DFT results

| formula | method | static dielectric constant |
|---|---|---|
| calcite-type indium borate | PBEsol | 10.1 |